Compound  Space group  Case  Method  Strain energy [meV/atom]  Half-trace of the in-plane stress tensor (compression negative) [GPa]
ZnAl2P2I2  C2  -2% biaxial strain in the (001) plane  MACE-MPA-0 (machine-learned potential)  4.238  -1.167
Sn3SiGe4  P3m1  +0.5% biaxial strain parallel to (0001)  PET-MAD-S 1.6 (machine-learned potential)  0.485  0.569